clean Cu(111) surface, inhibitor layer of imidazole (bound by imidazole → C3H3N2* + ½ H2), 1.48 nm² cell; optB88-vdW//r2SCAN+rVV10 (remark: r2SCAN+rVV10 missed its lab check on layers' densities and losses); reaction energy per added molecule (from 0 to 0.7 per nm²): -0.49 eV; reaction energy per added molecule (from 0.7 to 1.3 per nm²): -0.44 eV; reaction energy per added molecule (from 1.3 to 2 per nm²): -0.48 eV; reaction energy per added molecule (from 2 to 2.7 per nm²): -0.33 eV; reaction energy per added molecule (from 2.7 to 3.4 per nm²): -0.53 eV; reaction energy per added molecule (from 3.4 to 4 per nm²): -0.40 eV